Calculated properties

Within r²SCAN, La7VO7Se5 [Cmcm] is found to have a field gradient Vzz (V) of 10.4 ×10²¹ V/m², a field gradient's asymmetry (V) of 0.38, a quadrupole coupling size (V) of 13.0 MHz and a highest NQR line (V) of 2.75 MHz.

Zr3TaC2N2 [R-3m] was studied in r²SCAN, where its field gradient Vzz (Ta) equals -4.75 ×10²¹ V/m², its field gradient's asymmetry (Ta) equals 0.00, its quadrupole coupling size (Ta) equals 364 MHz, its highest NQR line (Ta) equals 78.1 MHz, its field gradient Vzz (C) equals 0.06 ×10²¹ V/m² and its field gradient's asymmetry (C) equals 0.00.

RbSrNpCl6 [P-31c] was studied in r2SCAN+U, where its field gradient Vzz (Rb) equals 0.41 ×10²¹ V/m², its field gradient's asymmetry (Rb) equals 0.00, its quadrupole coupling size (Rb) equals 1.31 MHz, its highest NQR line (Rb) equals 0.655 MHz, its field gradient Vzz (Sr) equals 2.46 ×10²¹ V/m² and its field gradient's asymmetry (Sr) equals 0.00.

Hf3Zr3AlBi2 [P-62m] was studied in r²SCAN, where its field gradient Vzz (Hf) equals -2.41 ×10²¹ V/m², its field gradient's asymmetry (Hf) equals 0.26, its quadrupole coupling size (Hf) equals 196 MHz, its highest NQR line (Hf) equals 41.8 MHz, its field gradient Vzz (Zr) equals -8.78 ×10²¹ V/m² and its field gradient's asymmetry (Zr) equals 0.51.